First-principles data

- (10-10) surface of β-Si3N4 terminated by NH2 (4.5 nm⁻²) and NH (4.5 nm⁻²), etch step (*N)2SiF2 + HF(g) + HF(g) → (*N)SiF3 + *NH + HF(g) (HF breaking the Si-N back bond, with a second HF as the proton's relay; once the site has reacted with 1 HF), supercell cross-section 1.32 nm²: r2SCAN+rVV10 (remark: not checked against measurements; a proton is already shared or passed in the adsorbed state) co-adsorption energy of the two reactant molecules (negative if bound) -1.92 eV
- amorphous SiO2 slab with an areal density of 4.1 OH per nm², etch step (*O)3Si(OH) + HF(g) + NH3(g) → (*O)3SiF + H2O(g) + NH3(g) (HF replacing OH, with NH3 as the proton's relay), initial Si site coordination: 4 O at 1.60/1.63/1.64/1.64 Å, A_cell = 1.45 nm²: HSE06-D3(BJ)//r2SCAN+rVV10 (remark: not checked against measurements; a proton is already shared or passed in the adsorbed state; one patch of a glass that a learned potential made; one site of one small amorphous model; the surface is metastable, as it has a lower form) co-adsorption energy of both molecules before reaction (negative if bound) -1.76 eV
- slab of Ge(111) whose top-layer atoms are each capped with one H, etch step (*Ge)GeH2F + HF(g) + H2O(g) → *GeH + GeH2F2(g) + H2O(g) (HF breaking the last Ge-Ge back bond, with H2O as the proton's relay), supercell cross-section 1.25 nm²: HSE06-D3(BJ)//r2SCAN+rVV10 with a ωB97M-V cluster correction (remark: not checked against measurements) co-adsorption energy of the two reactant molecules (negative if bound) -0.86 eV, overall reaction energy (isolated reactants to isolated products) -0.01 eV, reaction energy from separated reactants to adsorbed products -0.56 eV, total desorption energy of the two gaseous products 0.55 eV